First-principles data

V2Os6C (space group P-3m1) was studied in r²SCAN, where its density equals 18.09 g/cm³, its energy above competing phases equals 22 meV/atom, its cohesive energy equals 7.50 eV/atom and its states at Fermi level equals 0.54 per eV per atom.
MgAuAl (space group P4/nmm) was studied in r²SCAN, where its density equals 7.47 g/cm³, its energy above competing phases equals 79 meV/atom, its cohesive energy equals 3.34 eV/atom and its states at Fermi level equals 0.40 per eV per atom.
Mg2ScNbO6 (space group R3) (temperature: 300) was studied in Boltzmann equation in r²SCAN, where its mean lattice thermal conductivity in r2SCAN at 300 K equals 8.9 W/(m K), its lattice thermal conductivity in its worst direction at 300 K by the Boltzmann equation in r2SCAN equals 8.78 W/(m K), its ratio of the best direction's lattice thermal conductivity to the worst's at 300 K by the Boltzmann equation in r2SCAN equals 1.03, its mean width of the phonons, as a share of their frequency, at 300 K by the Boltzmann equation in r2SCAN equals 1.60 % and its share of the lattice thermal conductivity that is tunnelling between modes at 300 K by the Boltzmann equation in r2SCAN equals 4.00 %.
Cu7Ge2 (space group P-62m) was studied in anisotropic Eliashberg theory in r²SCAN, where its superconducting temperature by anisotropic Eliashberg theory in r2SCAN equals 0.0 K.